Computed values

Experimentally, unstrained CuNbO3 (monoclinic, C2/m) has a band gap of 2.0 eV. monoclinic CuNbO3 in #12 (-2% biaxial strain in the (001) plane) was studied in GW (G₀W₀@r2SCAN), where its computed E_gap equals 2.5 eV.
Within LC-ωPBE+SOC, rhombohedral AsSe2Tl in #160 (remark: without LO-TO splitting) is found to have a maximum zone-center phonon frequency (no LO-TO splitting) of 248 cm^-1.
hexagonal B6Sc2W in #191 was studied in DFT (r2SCAN), where its crystallographic density Dx equals 6.708 g/cm^3, its mean nearest-neighbour distance equals 1.993 Å, its lattice constant a equals 5.346 Å, its c-axis lattice parameter equals 3.387 Å and its avg. NN distance at the W site (12 neighbors) equals 2.443 Å.
Within MS-PBEl, tetragonal GeTeTi in #129 is found to have a V/N of 19 Å3/atom.
Within PET-OMAD-S (machine-learned potential), K2Tl2Se3S in Fmm2 is found to have a S-wave velocity of the polycrystalline material of 1.359 km s⁻¹ and a Debye temperature derived from elastic moduli of 149.2 K.
Within PET-MAD-S 1.6 (machine-learned potential), rhombohedral As2BeCs2K2 in #166 is found to have a lowest optical-branch frequency at the BZ center (negative for an imaginary mode) of 30.49 cm^-1, a direction-averaged lattice contribution to the thermal conductivity at 300 K of 0.699 W/m·K, a lattice thermal conductivity κ⊥ (normal to c) at 300 K of 0.791 W/m·K, a lattice thermal conductivity κL along c at 300 K of 0.513 W/m·K and an isotopically pure lattice thermal conductivity κ_pure at 300 K, averaged over x, y and z of 0.699 W/m·K.
orthorhombic MgN4NiTh2 in #25 was studied in SCAN (remark: doubtful: it includes the strain energy of another functional's geometry), where its E_form equals -1.1 eV per atom.
Within SevenNet-0 (machine-learned potential), Zr3Te2Se in R32 is found to have an E_form of -0.9 eV per atom.